Within r2SCAN+U, In3MnO6 in R-3 is found to have a shortest Mn–O distance of 1.93 Å and a shortest In–O distance of 2.09 Å.
Within DFT (r2SCAN), Ga2InZn in P21/m is found to have an interband contribution to ε2 at 3 eV of 7.7 and an interband contribution to ε2 at 5 eV of 1.5.
C16H14CaO8 in C2/c was studied in r2SCAN+rVV10, where its elastic constant C46 equals -0.2 GPa.
Within DFT (r2SCAN), AgLiRb2F6 in Fm-3m is found to have a Vzz(Rb) of -0.005 ×10²¹ V/m², a Rb quadrupolar asymmetry parameter ηQ of 0.00, a magnitude of CQ(Rb) of 0.017 MHz, a highest ν_NQR(Rb) of 0.008 MHz, a Vzz(Li) of 0.00 ×10²¹ V/m² and a Vzz(Ag) of 0.014 ×10²¹ V/m².
TmCoC in P42/mmc was studied in DFT (r2SCAN), where its elastic constant C11 equals 362 GPa, its elastic constant C12 equals 46.0 GPa, its elastic constant C13 equals 73.2 GPa, its elastic constant C33 equals 217 GPa, its elastic constant C44 equals 53.4 GPa and its elastic constant C66 equals 40.2 GPa.
RbLi2BiCl6 in R-3 was studied in r2SCAN+rVV10, where its modulus of rigidity (G) equals 8.4 GPa, its Young's modulus (Y) equals 21.5 GPa, its Poisson's ratio equals 0.29, its theoretical density equals 2.96 g cm⁻³, its bulk modulus −V(∂P/∂V) equals 16.4 GPa and its A^U equals 1.0.
CaPd4Al3 in R-3m was studied in DFT (r2SCAN), where its per-atom electron population of the occupied Pd(4d) states equals 9.4, its barycentre of the filled part of the Pd 4d band referenced to the Fermi energy equals -3.76 eV, its per-atom electron population of the occupied Al(3p) states equals 2.2 and its barycentre of the filled part of the Al 3p band referenced to the Fermi energy equals -3.66 eV.
BiCu2O6P in Pnma was studied in r2SCAN shifted to the HSE06 gap, where its index of refraction for a-polarized light (589 nm) equals 1.97, its real part of the refractive index for E ∥ b at 589 nm equals 2.16 and its n (E ∥ c, λ = 589 nm) equals 2.09.
Cu2Ba6N in P21/c was studied in DFT (r2SCAN), where its E_form equals -0.1 eV/atom.
AlZn3La in Cmme was studied in DFT (r2SCAN), where its modulus of rigidity (G) equals 47.4 GPa, its Young's modulus (Y) equals 118 GPa, its Poisson's ratio equals 0.25, its theoretical density equals 6.14 g cm⁻³, its bulk modulus −V(∂P/∂V) equals 78.2 GPa and its A^U equals 0.59.
Mo2Cr3B2 in C2/m was studied in DFT (r2SCAN), where its ρ × λ (worst axis) equals 16.7 ×10⁻¹⁶ Ω m².
Within DFT (r2SCAN), Al3IrZr3Si2 in P-62m is found to have a plasma frequency ωp of 2.72 eV, a root-mean-square Fermi velocity of 3.02 ×10⁵ m/s, a product of resistivity and mean free path of 24.1 ×10⁻¹⁶ Ω m², a minimum plasma frequency of 1.85 eV, a Drude plasma energy (maximum over directions) of 3.06 eV and a ρλ along the most favorable axis of 20.2 ×10⁻¹⁶ Ω m².
GaK3Cs6Sb4 in P63/mmc was studied in r2SCAN+rVV10, where its modulus of rigidity (G) equals 9.0 GPa, its Young's modulus (Y) equals 22.8 GPa, its Poisson's ratio equals 0.26, its theoretical density equals 4.13 g cm⁻³, its bulk modulus −V(∂P/∂V) equals 15.8 GPa and its A^U equals 0.03. Measurements on it find a density of 4.075 g/cm³ (hexagonal, calculated from X-ray cell).
Pd12Sr2P7 in P-3 was studied in DFT (r2SCAN), where its per-atom electron population of the occupied Pd(4d) states equals 9.2, its barycentre of the filled part of the Pd 4d band referenced to the Fermi energy equals -3.69 eV, its per-atom electron population of the occupied P(3p) states equals 3.7 and its barycentre of the filled part of the P 3p band referenced to the Fermi energy equals -4.55 eV.
Within DFT (r2SCAN), MnCuS2 in P-4m2 is found to have a hyperbolic bandwidth of 0.00 eV and a mean imaginary part of the interband dielectric function from 800 to 2500 nm of 3.6.
Within hybrid DFT (HSE06), NbIrZnO6 in P42nm is found to have a largest unsigned sphere-projected magnetic moment among iridium sites of 0.84 μ_B and a largest unsigned sphere-projected magnetic moment among oxygen sites of 0.16 μ_B.
FeNi in P-6m2 was studied in DFT (r2SCAN), where its unscreened Drude ħω_p equals 6.48 eV, its lowest bare plasma energy over all polarisations equals 5.69 eV, its position of the lowest plasmon resonance equals 10.02 eV, its plasmonic quality factor −ε1/ε2 at 633 nm equals 0.39, its solar absorptivity of the opaque material equals 34 % and its visible light transmission (VLT) through a 10 nm film equals 21 %.
Within r2SCAN+rVV10, NbS2Br2 in C2/m is found to have a Pugh's ratio B/G of 1.72, a vl of 3.31 km/s, a transverse wave speed cT of 1.90 km/s, a mean acoustic wave velocity of 2.11 km/s, a Debye temperature of 217 K and a minimum lattice thermal conductivity of 0.47 W m-1 K-1.
ReYB4 in Pbam was studied in DFT (r2SCAN), where its elastic constant C11 equals 517 GPa, its elastic constant C12 equals 103 GPa, its elastic constant C13 equals 105 GPa, its elastic constant C22 equals 517 GPa, its elastic constant C23 equals 110 GPa and its elastic constant C33 equals 478 GPa.
InAuAgMg in F-43m was studied in DFT (r2SCAN), where its volume-normalised absorption cross-section of a small spherical particle in water over 400–700 nm equals 8.9 μm²/μm³ and its volume-normalised absorption cross-section of a small spherical particle in water over 700–1350 nm equals 4.7 μm²/μm³.
GaFe4Zr in F-43m was studied in DFT (r2SCAN), where its magnetic moment at the Zr site equals -0.66 μ_B, its magnetic moment at the Fe site equals 2.40 μ_B and its magnetic moment at the Ga site equals -0.12 μ_B.
Within hybrid DFT (HSE06), C17H12ClNO in P-1 is found to have a calculated Eg^dir of 3.36 eV and a calculated band gap with SOC of 3.32 eV.
Zn5MgSc4 in P4/mmm was studied in DFT (r2SCAN), where its elastic constant C11 equals 110 GPa, its elastic constant C12 equals 58.2 GPa, its elastic constant C13 equals 59.1 GPa, its elastic constant C33 equals 110 GPa, its elastic constant C44 equals 66.9 GPa and its elastic constant C66 equals 70.6 GPa.
Li2Mg2Rh2InGa in P-4m2 was studied in DFT (r2SCAN), where its plasma frequency ωp equals 6.64 eV, its root-mean-square Fermi velocity equals 7.91 ×10⁵ m/s, its product of resistivity and mean free path equals 9.44 ×10⁻¹⁶ Ω m², its minimum plasma frequency equals 6.53 eV, its Drude plasma energy (maximum over directions) equals 6.69 eV and its ρλ along the most favorable axis equals 9.23 ×10⁻¹⁶ Ω m².
Within DFT (r2SCAN), SnAl2Au2 in I4/mmm is found to have an atomic volume of 19 Å³ per atom.
Within DFT (r2SCAN), InEuGe2O7 in C2 is found to have a per-atom electron population of the occupied O(2p) states of 5.0 and an oxygen 2p band centre (filled states only, valence band top at zero) of -2.29 eV.
Within r2SCAN+U, Ti4CeLaNa2O12 in C2 is found to have a fully spin-polarised energy range at the top of the valence band of 1.88 eV and an opposite-spin conduction band edge above the CBM of 0.03 eV.
Within DFT (r2SCAN), GaRuLa3 in Pnma is found to have a Vzz(Ru) of -14.0 ×10²¹ V/m², a Ru quadrupolar asymmetry parameter ηQ of 1, a magnitude of CQ(Ru) of 156 MHz, a highest ν_NQR(Ru) of 41.2 MHz, a Vzz(Ga) of 2.31 ×10²¹ V/m² and a Ga quadrupolar asymmetry parameter ηQ of 0.58.
Within DFT (r2SCAN), CaRa3F8 in I4/mmm is found to have an E_form of -4.1 eV/atom.
Mg12Ga6Sn in R-3 was studied in DFT (r2SCAN), where its E_form equals -0.1 eV/atom.
Within DFT (r2SCAN), Sc7Zr in Pmm2 is found to have a logarithmic derivative of the magnetic moment with respect to volume of -0.07 and a bulk modulus −V(∂P/∂V) of 60.9 GPa.
Within DFT (r2SCAN), NiZr5 in Cm is found to have an average Zr Bader charge of 0.34 e and an average Ni Bader charge of -1.68 e.